DFT results

Formula, System, Method, Remark, Polar displacement in the film's middle as a share of the bulk's (along the bulk's direction) [%], Polar displacement of the cations relative to the anions in the film's middle (in-plane magnitude) [Å], Polar displacement of the cations relative to the anions in the film's middle (toward the positive face) [Å]
polar o-phase (Pca21) Hf0.5Zr0.5O2 (011) film with 12 layers of metal ions and vacuum on both sides, "polar axis c, Hf and Zr in alternate planes, with 1 × (F⁻ added on the positive face and O replaced by F on the negative face) per 37 Å² cell", r²SCAN+rVV10, not checked against measurements, 104, 0.203, 0.219
a free-standing (011) film of 12 cation layers cut from polar orthorhombic (Pca21) HfO2, "polar axis c, with 3 H2O taken up on each face and 1 × (H⁺ taken off on the positive face and H⁺ added on the negative face) per 37 Å² cell", r²SCAN+rVV10, not checked against measurements, 104, 0.203, 0.219